Calculated properties

With rev-vdW-DF2, we obtain for the dissociation of adsorbed Mo(C₆H₆)(CO)₃ to adsorbed Mo(C₆H₆)(CO)₂ and CO on the Mo(110) surface with C₆H₆ preadsorbed at a coverage of 1.7 nm⁻² (surface cell area 1.75 nm²) (remark: this method missed its lab check on clean surfaces' barriers; the barrier may be too high, as the path starts above the reactants' lowest state) an Ea from the adsorbed reactant of 0.70 eV and a transition-state energy referenced to the vapour-phase reactant of -4.70 eV.

With a mean-field microkinetic model on optB88-vdW//rev-vdW-DF2 (worse than guessing on published processes), we obtain for the Ni(acac)2–HI–H₂ thermal ALD process for Ni on Ni(111) (doses: 10 Pa for 2 s then 100 Pa for 10 s then 100 Pa for 10 s, with 5 s purges, acac: acetylacetonate) (remark: this model missed its lab check; the model has no sink for the precursor's carbon, so any that stays limits growth; etching; that may be false, as this functional puts deposition too far uphill) a net GPC (Ni, 400 °C) of -11 atoms/nm².

Calculations on (100) cleavage of CuBe (space group Pm-3m) (cleaved between atomic layers 1.34 Å apart, one surface Cu-terminated and the other Be-terminated) with DFT-r2SCAN yield a rigid decohesion energy at an opening of 0.15 Å of 0.095 J m⁻², a rigid decohesion energy at an opening of 0.3 Å of 0.331 J m⁻², a rigid decohesion energy at an opening of 0.45 Å of 0.654 J m⁻², a rigid decohesion energy at an opening of 0.6 Å of 1.023 J m⁻², a rigid decohesion energy at an opening of 0.71 Å of 1.305 J m⁻² and a rigid decohesion energy at an opening of 0.8 Å of 1.534 J m⁻².

Calculations on a nitrogen substitutional on oxygen next to a nitrogen substitutional on oxygen in InGaZnO₄ (space group P2/m) (Ga and Zn ordered in rows, charge +2, spin 1, on the O site with 2 Ga and 2 Zn at a mean 1.99 Å and the O site with 3 In and 1 Zn at a mean 2.12 Å, about C1 symmetry, nucleus: N with 1 N at 1.29 Å, 1 Zn at 2.01 Å and 1 In at 2.22 Å, part of the defect and with the most spin) with DFT-HSE06 (remark: the ground state is unsure) yield an a_iso(¹⁴N) of 17.4 MHz, a nitrogen-14 anisotropic hyperfine parameter (A∥ − a)/2 of -13.3 MHz, a quadrupolar coupling constant CQ for nitrogen-14 of 0.81 MHz, an asymmetry parameter η of 0.46, a net unpaired spin inside the atomic Voronoi polyhedron of 0.966 electrons and an integrated s spin density inside the atomic PAW sphere of 0.024 electrons.

With r2SCAN+rVV10, we obtain for wurtzite AlN doped with 25% Fe on the cation sites (zero pressure, one Al₃₆Fe₁₂N₄₈ SQS) (remark: the gap is narrow, which makes responses unsure; an electronic state is unsure) an effective polar phonon frequency perpendicular to c of 632 1/cm and an effective polar phonon frequency along c of 574 1/cm.

Calculations on O on C's site with added H near the interface of nitrided SiO2 on the polar faces of 4H-SiC (3.3 Å into the 4H-SiC from interface 1, the Si face, (0001), of 4H-SiC against nitrided SiO2) with HISS (remark: one site in one model; the same calculation in HSE06 missed its lab check) yield a thermodynamic charge-state transition energy (+3/+1) measured from the valence band top of 4H-SiC of 0.42 eV, a thermodynamic charge-state transition energy (+1/0) measured from the valence band top of 4H-SiC of 3.33 eV and a thermodynamic charge-state transition energy (0/-1) measured from the valence band top of 4H-SiC of 3.52 eV.

With r2SCAN+rVV10, we obtain for an unsupported (111) nanosheet comprising 6 cationic layers of m-Hf₀.₅Zr₀.₅O₂ (P21/c) (alternating Hf and Zr planes, bare slab, 1 Sr replacing Hf plus 1 O vacancy per 49 Å² in-plane cell, dopants one cation layer below the surface) (remark: not checked against measurements) an energy to dissolve NaCl-structure SrO in the host and precipitate monoclinic HfO₂ of 0.279 eV per Sr and a doping-induced shift of the dopant-side vacuum level relative to the far-side vacuum level of -0.33 eV.

Calculations on a selenium substitutional on oxygen in beta-Ga₂O₃ (3-fold Ga-coordinated O site, mean distance 1.91 Å, total magnetic moment 1 μB for q = +1 and 0 μB for q = 0) with DFT-HSE06 (remark: one charge is never the lowest (negative U); such values missed their lab check) yield an E_rel (q = +1, from the q = 0 geometry) of 0.93 eV, a Huang–Rhys S of the final charge state +1 after a vertical transition at the geometry of charge state 0 of 27, an effective phonon energy ħΩ in charge state +1, along the +1/0 configuration coordinate of 27 meV, an E_rel (q = 0, from the q = +1 geometry) of 1.12 eV, a Huang–Rhys S of the final charge state 0 after a vertical transition at the geometry of charge state +1 of 31 and an effective phonon energy ħΩ in charge state 0, along the +1/0 configuration coordinate of 30 meV.

Calculations on the cleavage of the Ge–Ge bond in GeH₂(GeH₃)-GeH₃ (Ge cluster model) by F⁻ in aqueous solution (extra explicit H2O: 6, etchant: 1 mol/L, pathway: direct, no adduct) with ωB97M-V/SMD//B3LYP-D4 (remark: this method missed its lab check; no saddle was found, so a constrained structure stands in for it) yield a ΔG_TS2 relative to the free reactants (Ge-O bond forming, T = 25 °C) of 131.0 kJ mol⁻¹.

With PBEsol on HSE06 geometries, we obtain for a gallium substitutional on zirconium next to a nitrogen substitutional on oxygen in monoclinic ZrO₂ (charge -1, spin 1/2, on the O site with 3 Zr at a mean 2.09 Å, about C1 symmetry, nucleus: Zr with 6 O at 2.05 to 2.30 Å and 1 N at 2.21 Å, 2.21 Å from the atom with the most spin) (remark: this charge is never the stable one; the isotropic part is numerically unsure by about 3 MHz; the isotropic part lacks core polarization) a ⁹¹Zr isotropic hyperfine coupling constant of 12.7 MHz.

Calculations on a bilayer of α-In2Se3-type In2Te3 (fourfold side down) on α-In2Se3-type In2Te3 (fourfold side up) in AcBbA BaAcB stacking (sites lettered from the bottom, anions in capitals) with optB86b-vdW (remark: not checked against measurements; sensitive to the choice of valence shells) yield an interlayer gap Δz between the interfacial atomic planes of 3.289 Å.

Calculations on vacancy-compensated Al-doped ZrO₂ in the antipolar Pbca structure, 12.5% Al on cation sites, 3.12% V_O on O sites (εxx = εyy = -2% referred to the polar phase's (001) plane, this phase's own lowest-energy orientation, one SQS realization, Zr₂₈Al₄O₆₂) with r2SCAN+rVV10 yield an average QTAIM atomic charge of Al of 2.59 e, an average QTAIM atomic charge of Zr of 2.68 e and an average QTAIM atomic charge of O of -1.38 e.

Calculations on the Nb_Rh substitutional defect 0.5 Å beneath the Si-terminated MnP-type RhSi(011) surface (b < a < c setting) with rev-vdW-DF2 yield a h_Nb above the clean-surface top atomic plane of -0.09 Å, an off-site relaxation distance of niobium of 0.45 Å, a distance from the niobium atom to its nearest silicon neighbor of 2.49 Å, a distance from the niobium atom to its nearest rhodium neighbor of 2.78 Å, a net charge on niobium (Bader partitioning) of 0.87 e and a maximum host-atom displacement Δr_max of 0.19 Å.

Calculations on an ordered monolayer of the phosphonic acid C12H27O3P (R-PO(OH)2 → RPO3H* + ½ H2, R = dodecyl) on bare WC(0001), ending in W (packing density 3.42 molecules/nm², 1 per supercell) with rev-vdW-DF2 (remark: this kind of calculation missed its lab check; such changes were mostly too negative) yield a work function shift ΔΦ on coating of -2.52 eV.

With rev-vdW-DF2//r2SCAN+rVV10, we obtain for the reaction O-H* + In(EtCp) → O-In* + EtCpH (first ligand exchange) on hydroxylated bixbyite In₂O₃(111) with 3.4 bridging OH/nm² (1.78 nm² surface cell) (remark: not checked against measurements) a reaction energy ΔE, separated reactants → separated products of 0.18 eV, an E(separated products, best site found) − E(separated reactants) of -0.21 eV, an energy change from separated reactants to products still adsorbed on the surface of -0.37 eV and an energy needed to release the adsorbed product into the gas phase of 0.54 eV.

With r2SCAN+rVV10 on rev-vdW-DF2 geometries, we obtain for an ordered monolayer of the alcohol C18H38O (R-OH → RO* + ½ H2, R = octadecyl) on bare Co(0001) surface (packing density 4.76 molecules/nm², 1 per supercell) (remark: this kind of calculation missed its lab check; such changes were mostly too negative) a work function shift ΔΦ on coating of -2.11 eV.

Calculations on the gas-phase insertion W(CH3)6 + SiCl2 → W(SiCl2CH3)(CH3)5 with transition-state theory with Eckart tunneling on r2SCAN-D4//ωB97X-D3(BJ) (ωB97X-V for some structures) (remark: the same calculation in ωB97M-V missed its lab check on rates; overstated, as the saddle lies below the reactants; may be far slower at low pressure) yield a log₁₀[k∞(100 °C)/(cm³ molec⁻¹ s⁻¹)] of -14.4, a log₁₀[k∞(200 °C)/(cm³ molec⁻¹ s⁻¹)] of -14.6, a log₁₀[k∞(300 °C)/(cm³ molec⁻¹ s⁻¹)] of -14.7 and a log₁₀[k∞(400 °C)/(cm³ molec⁻¹ s⁻¹)] of -14.8.

With binary-encounter-Bethe (BEB) theory on Hartree-Fock orbitals with an ωB97M-V threshold, we obtain for gaseous BCl2(OEt) (name: dichloro(ethoxy)borane) (remark: this method missed its lab check) a peak total electron-impact ionisation cross-section of 13.9 Å².

Calculations on the 2nd intermediate of Si-O scission in SiO₂ wet etching (etchant HF, water solvent, cluster model Si(OH)₂F-OSi(OH)₃) (2 further explicit waters, etchant at 1 mol/L, associative path; at this point: adduct) with ωB97M-V/SMD//B3LYP-D4 yield a Si–O(leaving group) Wiberg bond index of 0.38, a partial charge on the central Si from IAO population analysis of 1.99 e and an IAO atomic charge on the departing O atom of -0.86 e.

Calculations on the reaction Zr* + 4 F* + 4 C2H6(g) → Zr vacancy + Zr(C2H5)4(g) + 4 HF(g) at a top Zr atom (originally bonded to 6 F) on amorphous ZrF₄ (1.39 nm² surface cell) with HSE06-D3(BJ)//r2SCAN+rVV10 (remark: r2SCAN+rVV10 missed its lab check on which materials etch; one site of one small amorphous model) yield a ΔE_rxn per atom removed (overall reaction) of 12.58 eV.

Calculations on an O atom (bonded to 1 In, 2 Ga and 1 Zn; 3.63 Å from the defect) at an O vacancy (charge 0; the missing O was bonded to 1 In, 1 Ga and 1 Zn; nearest metals In at 2.3 Å, Zn at 2.3 Å, Ga at 2.6 Å, Ga at 2.6 Å and Zn at 3.2 Å) in amorphous oxide with a metal composition of In:Ga:Zn = 1:4:1 with DFT-r2SCAN (remark: such values missed their lab check; a learned potential made the glass; it may ionize in a larger cell; includes a lasting rearrangement of the glass) yield a nuclear quadrupole coupling constant C_Q of ¹⁷O of 3.70 MHz and an electric field gradient asymmetry parameter of 0.78.

Calculations on C on O's site next to W on Hf's site in monoclinic HfO2 (space group P21/c) (charge +1, spin 1/2, on the O site with 4 Hf at a mean 2.20 Å, about C1 symmetry, nucleus: C with 1 W at 1.91 Å and 3 Hf at 2.33 to 2.44 Å, part of the defect and with the most spin) with PBEsol on HSE06 geometries (remark: this charge is never the stable one) yield a carbon-13 contact hyperfine coupling of 34.4 MHz, an axial component b of the carbon-13 hyperfine tensor (A∥ = a + 2b) of 49.6 MHz and a net unpaired spin inside the atomic Voronoi polyhedron of 0.598 electrons.

With harmonic transition-state theory on optB88-vdW//rev-vdW-DF2, we obtain for Ru(C₂H₅)F₄* + H* → RuF₄* + C₂H₆* on RuAl(110) (Al/Ru termination) (remark: the same calculation in rev-vdW-DF2 missed its lab check on barriers; only an estimate, as no saddle converged) a log10 of the forward reaction rate per site in s⁻¹ at unit coverages and 200 °C of -6.4, a log10 of the forward reaction rate per site in s⁻¹ at unit coverages and 300 °C of -2.8, a log10 of the forward reaction rate per site in s⁻¹ at unit coverages and 400 °C of -0.3 and a log₁₀(k_−1/s⁻¹), reverse step, per site with θ = 1 for each reacting adsorbate, T = 300 °C of -5.1.

Calculations on one Br atom on suspended graphene containing a double vacancy with its 4 rim C atoms replaced by O (at the maximum of the minimum-energy path through the sheet) with r2SCAN+rVV10 (remark: bonds of the sheet break open) yield a guest–midplane distance of 0.42 Å, an AIM atomic charge q(Br) of 0.15 e, a magnetic moment of Br inside the projector-augmented-wave sphere of 0.00 μ_B, a distance from the guest Br to the nearest C atom in the sheet of 1.83 Å, a maximal single-atom displacement in the host sheet of 3.08 Å and a sheet distortion energy ΔE_dist of 4.48 eV.